First-principles data

Mg4La2NiAu (Amm2), (010) surface, 11.0 Å film by DFT (PBEsol) → density of states within about 0.2 eV of the Fermi energy 0.726 states/eV per atom